Calculated properties

DFT-HSE06 gives the N_O–Ta_Hf pair in m-hafnia (on the O site with 4 Hf neighbours at a mean 2.20 Å, net spin 1 μB at charge +1 and 0 μB at charge 0, in a metastable form at charge +1) (remark: one charge is never the lowest (negative U); the host also self-traps holes; such energies were too low in their lab check) a vertical emission energy if radiative (hole capture at charge 0) of 0.07 eV and a vertical photoionization energy (hole release from charge +1) of 2.51 eV.
r²SCAN on r²SCAN+rVV10 geometries predicts that the reaction In-O + H2 → In-H + H-O of one molecule with one In-O bond in a-In2O3 (at one 2.23 Å bond picked as typical, with the attacked In bonded to 6 O, and the leaving O to 4 In at angles of 101°, 103° and 114° to the bond) (remark: not checked against measurements; a learned potential made the glass; other bonds change too; the search is unsure in glasses with a metal) has an energy of the molecule beside the bond before it reacts (relative to the free gas and the empty glass) of 1.32 eV.
DFT-PBEsol predicts that the band of the Si-O stretch of OH bonded to Si (mixed with the bend of OH bonded to Si; motion of the slab's own bonds; 6 modes per cell) at the reacting site before the step O-H* + SiMe2(NMe2)2 → O-SiMe2(NMe2)* + HNMe2 on alpha-cristobalite SiO2 (101) surface carrying 4.9 × 10¹⁴ single silanols/cm² (1.6 nm² cell) (remark: such values missed their lab check in r2SCAN+rVV10) has a harmonic wavenumber (intensity-weighted mean) of 906 cm-1.
LAK on r²SCAN geometries predicts that a Ga atom (bonded to 4 O; 3.79 Å from the defect) at an O vacancy (charge 0; the missing O was bonded to 2 In and 2 Ga; nearest metals Ga at 1.5 Å, In at 1.8 Å, In at 2.2 Å, Ga at 2.5 Å and Ga at 3.7 Å) in amorphous In-Ga-O with In:Ga = 1:2 (remark: such values missed their lab check; a learned potential made the glass; the sign means little, as η is near 1) has a quadrupole coupling C_Q of ⁷¹Ga of 14.9 MHz.
rev-vdW-DF2 gives the reaction SiH2Cl2* → SiHCl2* + H* on Ru/Si-terminated CsCl-type RuSi(110) precovered with 14.4 Si per nm² (0.97 nm² cell) (remark: this method missed its lab check on clean surfaces' barriers) an activation barrier from the adsorbed reactant of 0.73 eV and an energy of the transition state relative to the gas-phase reactant of 0.35 eV.
DFT-r2SCAN predicts that an O atom (bonded to 4 In; 2.99 Å from the defect) at interstitial H (charge +1; as a hydroxyl; nearest metals In at 2.6 Å, In at 2.8 Å, In at 2.9 Å, In at 2.9 Å and In at 3.1 Å) in amorphous In-Zn-O with In:Zn = 5:1 (remark: such values missed their lab check; a learned potential made the glass) has a quadrupole coupling C_Q of ¹⁷O of 3.33 MHz and a field-gradient asymmetry η of 0.55.
DFT-r2SCAN gives a Zn atom (bonded to 4 O; 3.46 Å from the defect) at an O vacancy with one H 2.1 Å away (charge -1; as H on metal; the missing O was bonded to 2 In and 2 Zn; the metals nearest to the vacant site are Zn at 1.7 Å, In at 2.0 Å, Zn at 2.3 Å, In at 2.6 Å and Zn at 2.6 Å) in amorphous In-Zn-O with In:Zn = 1:3 (remark: not checked against measurements; a learned potential made the glass; it may ionize in a larger cell; metals trap two of the electrons, and in HSE06 such forms are almost never as stable as charge +1; without the cell's charged background, about 0.2 eV higher per unit of positive charge; with the core hole its sign may differ) an initial-state Zn 1s binding-energy shift (relative to its element's mean in the defect-free film) of -0.19 eV and an initial-state Zn 1s binding-energy shift (relative to the same atom without the defect) of 0.01 eV.
DFT-r2SCAN predicts that zinc-doped GaSb (F-43m) with a dopant concentration of 5.5×10²⁰ atoms/cm³ (3.12% of the gallium replaced) (periodic array of neutral dopants, at the undoped r2SCAN+rVV10 lattice, no spin-orbit coupling) (remark: the same calculation in HSE06 missed its lab check) has a calculated change in the band gap on doping (between the host-like band edges) of 0.002 eV.